Computed values

Within PET-OMat-S (machine-learned potential), tetragonal ThPt$_{2}$Si$_{2}$ (thorium platinum silicide) [I4/mmm, no. 139] (on the lattice of ThNi2Si2) (remark: without LO-TO splitting) is found to have a top optical phonon of 555 cm-1.